First-principles data

Calculations on a B-site vacancy neighboring S on the N site in zinc blende BN (charge -1, spin 1/2, about C3v symmetry, nucleus: B with 4 N at 1.49 to 1.58 Å, 2.83 Å from the atom with the most spin, mean of 6 alike) with HSE (remark: in a test radical the isotropic part was over 25% off the all-electron value) yield a ¹¹B Fermi contact term A_iso of -4.95 MHz and a ¹¹B anisotropic hyperfine constant b (A∥ = a + 2b) of 0.92 MHz.